Simulation summary

r2SCAN with HSE06 band edges run on cubic Sc2O3 (Ia-3), Ca on Sc's site, on the 8a site with 6 O neighbours at a mean 2.12 Å, with the pure elements as reservoirs (remark: not checked against measurements) finished: defect formation energy at mid-gap = 2.54 eV, q minimizing the formation energy E_f(q) at EF = Eg/2 above the VBM = -1 e